First-principles data

Within PBEsol, Ba₂CrSbO₆ (Fm-3m) (+0.75% equibiaxial strain in (111)) is found to have a volume of 13.0 Å³ per atom.
In2GaAlP4 (P-4m2) was studied in r²SCAN, where its volume equals 22.9 Å³ per atom.
MoNi (P4/mmm) was studied in PET-OMat-S (machine-learned potential), where its volume equals 13.1 Å³ per atom.
Within r²SCAN, LaYCuGe (Amm2) is found to have a volume of 24.6 Å³ per atom.
Sn2Pb2S2TeSe (Pm) was studied in rVV10, where its volume equals 30.0 Å³ per atom.
Within PET-MAD-S 1.6 (machine-learned potential), ordered Mg₀.₂Hg₀.₄Zn₀.₄Se (I-4m2) is found to have a volume of 26.1 Å³ per atom.
MgSc₂SiO₆ (R-3) was studied in SCAN+rVV10, where its volume equals 9.7 Å³ per atom.
TiHfCAs (P6₃mc) was studied in r²SCAN, where its volume equals 14.6 Å³ per atom.